rev-vdW-DF2 run on hydroxylated monoclinic HfO2(001), with 7.6 bridging OH per nm², band of the bend of OH bonded to two Hf (the 3rd highest in wavenumber of 4 such; 3 modes per cell) at the reacting site after the step O-H* + MoO2Cl2 → O-MoO2Cl* + HCl, 1.1 nm² cell (remark: such values missed their lab check in r2SCAN+rVV10; the product may have lower forms) finished: intensity-weighted mean harmonic frequency = 766 1/cm
r2SCAN+rVV10 run on (101) surface of α-cristobalite SiO2 with 4.9 Q³ silanols/nm², band of the Si-O stretch of O bonded to Hf and Si (mixed with the symmetric Hf-O stretch of O bonded to Hf and Si; the higher in wavenumber of 2 such; one mode per cell) at the reacting site after the step Hf-O-H* + SiH3(NiPr2) → Hf-O-SiH3* + HNiPr2 (earlier: HfCl4 binds at O-H and loses Cl as HCl, then H2O replaces the grafted group's Cl with OH, releasing HCl (three times)), lateral cell size 1.6 nm² (remark: such values missed their lab check in r2SCAN+rVV10; the product may have lower forms) finished: harmonic vibrational wavenumber ν̃ = 1075 1/cm, harmonic frequency with H replaced by D = 1071 1/cm
GGA-PBEsol run on clean α-Al2O3(0001) surface, band of the rock of CH3 bonded to Si (the 3rd highest in wavenumber of 3 such; one mode per cell) at the reacting site after the step SiMe3(NMe2) → SiMe3* + NMe2*, lateral cell size 1.4 nm² (remark: such values missed their lab check in r2SCAN+rVV10; other bonds also changed, which the equation doesn't show; the product may have lower forms) finished: harmonic vibrational wavenumber ν̃ = 697 1/cm
GGA-PBEsol run on amorphous InGaZnO4 with 6.9 OH/nm², band of the bend of OH bonded to Ga and W (the highest in wavenumber of 3 such; 2 modes per cell) at the reacting site after the step O-WF5* + H2O → O-WF4(OH)* + HF (earlier: WF6 binds at O-H and loses F as HF), lateral cell size 1.2 nm² (remark: such values missed their lab check in r2SCAN+rVV10; one small patch, and a learned potential made the glass; the product may have lower forms) finished: intensity-weighted mean harmonic frequency = 894 1/cm
r2SCAN+rVV10 run on bare (0001)-oriented Ru, band of the umbrella of CH3 bonded to Al and Ru (one mode per cell) at the reacting site after the step AlMe3 → AlMe2* + Me*, lateral cell size 1.0 nm² (remark: such values missed their lab check in r2SCAN+rVV10; the product may have lower forms) finished: harmonic vibrational wavenumber ν̃ = 1203 1/cm, harmonic frequency with H replaced by D = 905 1/cm
HSE run on diamond-cubic Ge (space group Fd-3m), B on Ge's site next to interstitial O, at the measured lattice, charge -1, C1 but nearly Cs symmetry, local vibrational mode: the 2nd highest of 5, shared by the defect's O and B finished: harmonic wavenumber for a supercell of 64 lattice sites with single-k-point sampling = 598 1/cm
rev-vdW-DF2 run on a-Si3N4 with 4.3 NH2 sites/nm² and 4.3 NH sites/nm², band of the scissor of NH2 bonded to Si (3 modes per cell) at the reacting site before the step N-H* + Hf(NMe2)4 → N-Hf(NMe2)3* + HNMe2, lateral cell size 1.2 nm² (remark: such values missed their lab check in r2SCAN+rVV10; one small patch, and a learned potential made the glass) finished: intensity-weighted mean harmonic frequency = 1495 1/cm
r2SCAN+rVV10 run on bare (111)-oriented Ir, band of the bend of IrH bonded to 9 Ir (mixed with the skeletal bend at CH bonded to two C and Ir; the lower in wavenumber of 2 such; one mode per cell) at the reacting site before the step C5H5* + H* → CpH (earlier: CpH dissociates at a bond to H), lateral cell size 1.0 nm² (remark: such values missed their lab check in r2SCAN+rVV10) finished: harmonic vibrational wavenumber ν̃ = 402 1/cm, harmonic frequency with H replaced by D = 286 1/cm